Simulation summary

Calculations on monoclinic AgCu5Sn2 [Pm] (ε_biax = +1% in the (100) plane) with MACE-MPA-0 (machine-learned potential) yield a volume of 15 Å³ per atom. Calculations on monoclinic Na4Li2NiO4 [P2_1/m] with PBE+U yield a largest spin moment on one atom of 1.780 μB.